DFT results

Within r2SCAN+rVV10, TiPtSn (110) covered by TiS₂ (0001) is found to have a work of separation (WoS) of 1.40 J/m², a closest atomic contact across the interface of 2.35 Å and a dipole potential step across the interface of 1.62 eV.
Within r2SCAN+rVV10, P4/nmm ZrSiS(001) on Fm-3m CaS(100) (remark: this method failed a lab check: work of separation) is found to have a work of separation (WoS) of 0.34 J/m².
Within r2SCAN+rVV10, WSe₂ (0001) covered by SnO₂ (101) is found to have a work of separation (WoS) of 0.48 J/m², a closest atomic contact across the interface of 2.88 Å and a dipole potential step across the interface of 0.82 eV.
P63/mmc MoSe2(0001) on R-3m CuInO2(11-20) was studied in r2SCAN+rVV10, where its work of separation (WoS) equals 0.56 J/m², its closest atomic contact across the interface equals 2.83 Å and its dipole potential step across the interface equals -0.04 eV.
Within r2SCAN+rVV10, CaHCl (001) covered by PdS₂ (001) is found to have a work of separation (WoS) of 0.36 J/m², a closest atomic contact across the interface of 3.33 Å and a dipole potential step across the interface of 0.04 eV.
Within r2SCAN+rVV10, P21/m Ta2Se3(10-1) on Im-3m Ta(100) is found to have a work of separation (WoS) of 2.08 J/m², a closest atomic contact across the interface of 2.57 Å and a V_CPD of 0.63 eV.
P4/nmm SnO(001) on F-43m ZnS(100) was studied in r2SCAN+rVV10, where its work of separation (WoS) equals 0.57 J/m², its closest atomic contact across the interface equals 2.86 Å and its dipole potential step across the interface equals -0.97 eV.
ZrSi₂ (001) covered by Ti₂N (110) was studied in r2SCAN+rVV10, where its work of separation (WoS) equals 3.82 J/m², its closest atomic contact across the interface equals 2.41 Å and its V_CPD equals -0.95 eV.